DFT results

Calculations on CuIn2SbSe2 [I-4m2] with DFT-LDA yield an energy of formation of -0.25 eV/atom.
Calculations on indium selenide bromide [P6_3mc] with RPA@r2SCAN yield an energy of formation of -0.85 eV/atom.
With AM05, we obtain for Fe5Ga [P4/mmm] (remark: doubtful: it includes the strain energy of another functional's geometry) an energy of formation of -0.03 eV/atom.
With DFT-LDA, we obtain for RbNa3Ga4H4 [Pm] (remark: doubtful: it includes the strain energy of another functional's geometry) an energy of formation of -0.18 eV/atom.
With DFT (PBEsol), we obtain for Pb2STe [Pmc2_1] an energy of formation of -0.37 eV/atom.
With optB88-vdW, we obtain for SnMo3Se3Te5 [P3m1] (remark: doubtful: it includes the strain energy of another functional's geometry) an energy of formation of -0.24 eV/atom.
Calculations on IrSn8 [P-62m] with AM05 yield an energy of formation of -0.10 eV/atom.
Calculations on EuAg2GeSi [I4mm] with DFT (r2SCAN) yield an energy of formation of -0.40 eV/atom.